DFT results

When a Zn atom (bonded to 4 O; 3.57 Å from the defect) at an O vacancy holding one H (charge -1; as H on metal; the missing O was bonded to 1 In, 1 Ga and 2 Zn; nearest metals In at 1.6 Å, Ga at 1.6 Å, Zn at 2.5 Å, Ga at 2.9 Å and Zn at 2.9 Å) in amorphous In-Ga-Zn-O (In:Ga:Zn = 1:1:2) is calculated with HSE06 on r²SCAN geometries (remark: such values missed their lab check; a learned potential made the glass; metals trap two of the electrons, and in HSE06 such forms are almost never as stable as charge +1), the C_Q(⁶⁷Zn) is -18.5 MHz.
We ran r2SCAN on a Zn atom (bonded to 4 O; 3.64 Å from the defect) at an O vacancy with one H 3.5 Å away (charge -1; as H on metal; the missing O was bonded to 1 In, 1 Ga and 1 Zn; the metals nearest to the vacant site are Zn at 1.7 Å, In at 1.9 Å, In at 2.4 Å, Zn at 3.3 Å and In at 3.4 Å) in amorphous In-Ga-Zn oxide (In:Ga:Zn = 2:1:2) (remark: such values missed their lab check; a learned potential made the glass; it may ionize in a larger cell; metals trap two of the electrons, and in HSE06 such forms are almost never as stable as charge +1) and found that its C_Q(⁶⁷Zn) is 25.6 MHz and its asymmetry parameter η of the electric field gradient tensor is 0.63.
When a Zn atom (bonded to 4 O; 2.46 Å from the defect) at interstitial H (charge -1; as a hydroxyl; nearest metals Zn at 2.5 Å, Zn at 2.5 Å, Zn at 2.5 Å, Zn at 2.6 Å and Zn at 3.1 Å) in amorphous In-Zn oxide (In:Zn = 1:5) is calculated with r2SCAN (remark: such values missed their lab check; a learned potential made the glass; it may ionize in a larger cell; metals trap two of the electrons, and in HSE06 such forms are almost never as stable as charge +1), the C_Q(⁶⁷Zn) is 14.0 MHz and the asymmetry parameter η of the electric field gradient tensor is 0.60.
When a Zn atom (bonded to 4 O; 3.75 Å from the defect) at interstitial H (charge +1; as a hydroxyl; nearest metals Zn at 2.3 Å, Zn at 2.3 Å, Zn at 2.4 Å, Zn at 2.6 Å and Zn at 2.9 Å) in amorphous Ga-Zn oxide (Ga:Zn = 1:5) is calculated with LAK on r²SCAN geometries (remark: such values missed their lab check; a learned potential made the glass), the C_Q(⁶⁷Zn) is -26.3 MHz.
We ran LAK on r²SCAN geometries on a Zn atom (bonded to 4 O and 1 H; to 5 O without the defect; 1.76 Å from the defect) at an O vacancy holding one H (charge +1; as H on metal; the missing O was bonded to 1 In, 1 Ga and 2 Zn; nearest metals Zn at 1.8 Å, Zn at 1.9 Å, In at 2.2 Å, Ga at 2.3 Å and Zn at 3.4 Å) in amorphous In-Ga-Zn-O (In:Ga:Zn = 2:1:3) (remark: such values missed their lab check; a learned potential made the glass) and found that its C_Q(⁶⁷Zn) is -15.3 MHz.
When a Zn atom (bonded to 4 O; 3.59 Å from the defect) at an O vacancy holding one H (charge -1; as H on metal; the missing O was bonded to 2 In and 1 Zn; nearest metals In at 1.5 Å, In at 1.8 Å, Zn at 2.1 Å, Ga at 3.3 Å and Zn at 3.5 Å) in amorphous InGaZnO4 with a low mass density of 5.24 g cm⁻³ is calculated with r2SCAN (remark: such values missed their lab check; a learned potential made the glass; it may ionize in a larger cell; metals trap two of the electrons, and in HSE06 such forms are almost never as stable as charge +1), the C_Q(⁶⁷Zn) is 24.0 MHz and the asymmetry parameter η of the electric field gradient tensor is 0.24.
We ran HSE06 on r²SCAN geometries on a Zn atom (bonded to 4 O; 2.00 Å from the defect) at an O vacancy (charge +2; the missing O was bonded to 1 In and 3 Zn; nearest metals Zn at 1.8 Å, Zn at 2.0 Å, Zn at 2.2 Å, In at 2.4 Å and Ga at 3.5 Å) in amorphous In-Ga-Zn-O (In:Ga:Zn = 1:1:4) (remark: such values missed their lab check; a learned potential made the glass) and found that its C_Q(⁶⁷Zn) is -27.4 MHz.
We ran HSE06 on r²SCAN geometries on a Zn atom (bonded to 4 O at 1.95 to 2.11 Å) in amorphous Ga-Zn oxide (Ga:Zn = 1:1) (defect-free, quenched sample 6) (remark: such values missed their lab check; a learned potential made the glass) and found that its C_Q(⁶⁷Zn) is 35.2 MHz.
When a Zn atom (bonded to 5 O; 3.95 Å from the defect) at interstitial H (charge +1; as a hydroxyl; nearest metals Ga at 2.3 Å, Ga at 2.4 Å, Ga at 2.7 Å, Ga at 2.9 Å and Ga at 3.0 Å) in amorphous ternary oxide containing gallium and zinc in a mole ratio of 5 to 1 is calculated with LAK on r²SCAN geometries (remark: such values missed their lab check; a learned potential made the glass), the C_Q(⁶⁷Zn) is 15.9 MHz.
When a Zn atom (bonded to 5 O; 3.81 Å from the defect) at an O vacancy holding two H (charge +2; as one H on metal and a hydroxyl; the missing O was bonded to 3 Ga and 1 Zn; nearest metals Ga at 1.8 Å, Ga at 2.0 Å, Ga at 2.4 Å, Zn at 2.7 Å and Ga at 3.5 Å) in amorphous In-Ga-Zn oxide (In:Ga:Zn = 1:4:1) is calculated with r2SCAN (remark: such values missed their lab check; a learned potential made the glass; the sign means little, as η is near 1), the C_Q(⁶⁷Zn) is -10.9 MHz and the asymmetry parameter η of the electric field gradient tensor is 0.90.
When a Zn atom (bonded to 4 O; 3.00 Å from the defect) at an O vacancy holding one H (charge +1; as H on metal; the missing O was bonded to 2 Ga and 1 Zn; nearest metals Ga at 1.7 Å, Zn at 3.0 Å, Ga at 3.0 Å, Ga at 3.2 Å and Ga at 3.5 Å) in amorphous ternary oxide containing gallium and zinc in a mole ratio of 2 to 1 is calculated with HSE06 on r²SCAN geometries (remark: such values missed their lab check; a learned potential made the glass; includes a lasting rearrangement of the glass), the C_Q(⁶⁷Zn) is 32.4 MHz.
When a Zn atom (bonded to 4 O; 3.92 Å from the defect) at interstitial H (charge +1; as a hydroxyl; nearest metals In at 2.5 Å, In at 2.5 Å, In at 2.6 Å, In at 2.7 Å and In at 3.5 Å) in amorphous ternary oxide containing indium and zinc in a mole ratio of 1 to 2 is calculated with HSE06 on r²SCAN geometries (remark: such values missed their lab check; a learned potential made the glass; includes a lasting rearrangement of the glass), the C_Q(⁶⁷Zn) is -25.8 MHz.
We ran HSE06 on r²SCAN geometries on a Zn atom (bonded to 4 O at 1.90 to 2.21 Å) in amorphous ternary oxide containing gallium and zinc in a mole ratio of 1 to 2 (no defects, quench #3) (remark: such values missed their lab check; a learned potential made the glass; the sign means little, as η is near 1) and found that its C_Q(⁶⁷Zn) is -26.6 MHz.
We ran HSE06 on r²SCAN geometries on a Zn atom (bonded to 5 O; 2.85 Å from the defect) at interstitial H (charge -1; as H on metal; nearest metals Zn at 1.9 Å, In at 2.0 Å, Zn at 2.1 Å, Zn at 2.8 Å and In at 3.3 Å) in amorphous ternary oxide containing indium and zinc in a mole ratio of 2 to 1 (remark: such values missed their lab check; a learned potential made the glass; usually not the lowest form at this charge) and found that its C_Q(⁶⁷Zn) is -24.3 MHz.
We ran r2SCAN on a Zn atom (neighbours O at 1.93, 1.96 and 1.99 Å; H at 1.63 Å; nearest metal In at 3.12 Å; 1.63 Å from the defect) at an O vacancy holding two H (charge +2; as one H on metal and a hydroxyl; the missing O was bonded to 1 In, 1 Ga and 1 Zn; nearest metals Zn at 1.9 Å, Ga at 1.9 Å, In at 2.3 Å, Ga at 3.3 Å and In at 3.7 Å) in amorphous In-Ga-Zn-O (In:Ga:Zn = 3:2:1) (remark: such values missed their lab check; a learned potential made the glass) and found that its C_Q(⁶⁷Zn) is 15.2 MHz and its asymmetry parameter η of the electric field gradient tensor is 0.63.
When a Zn atom (bonded to 4 O at 1.87 to 2.13 Å) in amorphous In-Ga-Zn oxide (In:Ga:Zn = 1:3:6) (defect-free, quenched sample 7) is calculated with HSE06 on r²SCAN geometries (remark: such values missed their lab check; a learned potential made the glass), the C_Q(⁶⁷Zn) is -26.4 MHz.